First-principles data

B3LYP-D4/C-PCM gives the aqueous cleavage of the Si-N bond of Si(OH)3-N(SiH3)2 (a cluster model of silicon nitride) by OH⁻ (3 further explicit waters, etchant at 1 mol/L, associative path) (remark: this method missed its lab check; ωB97M-V's Si-N barriers are far below those from measured etch rates) a Gibbs free energy increase at 25 °C between the two points that define the ωB97M-V barrier of 89.1 kJ/mol.